Simulation summary

formula & system & method & remark & Bader charge of the Zn atom [e] & total Bader charge of the ligands [e] & outward displacement of the Zn atom [Å] & length of the Zn atom's shortest bond to the surface [Å] & number of the Zn atom's remaining bonds to the surface \\
\hline
fluorinated (10-10) facet of wurtzite-phase ZnO carrying 11.9 F per square nanometre & top Zn atom (originally bonded to 4 F and 1 O) carrying 2 py (py = pyridine), 1.34 nm² supercell & r2SCAN+rVV10 & the surface is metastable, as it has a lower form & 1.36 & 0.34 & 1.33 & 1.99 & 3 \\
ZnF2(110) surface & top Zn atom (originally bonded to 5 F) carrying 2 H (the surface has 2 F fewer), 1.65 nm² supercell & r2SCAN+rVV10 & a state may be metastable & 1.27 & -0.92 & -0.36 & 2.03 & 3 \\